First-principles data

Within r2SCAN+rVV10, MgNiIn4(001) (I4/mcm) (without spin polarization) is found to have a work function of 3.72 eV.
Within r2SCAN, YPt7Sb2 (I4/mmm) is found to have a volume of 18.5 Å³ per atom.
Ni6GaSi (P4/mmm) was studied in r2SCAN, where its volume equals 10.7 Å³ per atom.
Within r2SCAN+U, Mn2(PO4)F (C2/c) is found to have a shear modulus of 44 GPa and a Young's modulus of 116 GPa.
zincblende ZnTe was studied in at 0 K, r2SCAN, where its largest clamped Pockels coefficient r equals 4.47 pm/V, its largest clamped n³r over the permittivity along the field equals 9.35 pm/V and its clamped n³r in the best direction equals 98.2 pm/V.
TiVO4 (Amm2) was studied in Meep, on r2SCAN+U with the gap of HSE06, where its wire-grid extinction ratio at 248 nm equals 33.8 dB and its wire-grid transmittance at 248 nm equals 37 %.
GaAlSb2 (P-4m2) was studied in HSE06, where its calculated least direct gap equals 1.22 eV, its density equals 4.85 g/cm³ and its energy above competing phases equals 4 meV/atom.
MgCd3Se4 (P-43m) (temperature: 300, mass of: Mg, mass: 112.4) was studied in Boltzmann equation in the hybrid HSE06, with Mg's mass set to 112.4, where its mean lattice thermal conductivity at 300 K by the Boltzmann equation in HSE06, with one element's mass changed equals 9.55 W/(m K), its lattice thermal conductivity in its best direction at 300 K by the Boltzmann equation in HSE06, with one element's mass changed equals 9.55 W/(m K), its lattice thermal conductivity in its worst direction at 300 K by the Boltzmann equation in HSE06, with one element's mass changed equals 9.55 W/(m K), its ratio of the best direction's lattice thermal conductivity to the worst's at 300 K by the Boltzmann equation in HSE06, with one element's mass changed equals 1.00, its mean lattice thermal conductivity with one isotope of each element at 300 K by the Boltzmann equation in HSE06, with one element's mass changed equals 9.79 W/(m K) and its mean width of the phonons, as a share of their frequency, at 300 K by the Boltzmann equation in HSE06, with one element's mass changed equals 2.40 %.